DFT results

We ran LDA against the same mixture relaxed again on ZrTi$_5$N$_6$ (space group No. 12) (compare: mixture) and found that its energy above the competing phase assemblage in the local-density approximation is 39 meV/atom. We ran LDA against the same mixture relaxed again on TiRu$_3$Be$_8$ (space group No. 156) (compare: mixture) and found that its energy above the competing phase assemblage in the local-density approximation is 31 meV/atom. When Ti$_2$SiN (space group No. 194) (compare: mixture) is calculated with LDA against the same mixture relaxed again, the energy above the competing phase assemblage in the local-density approximation is 13 meV/atom.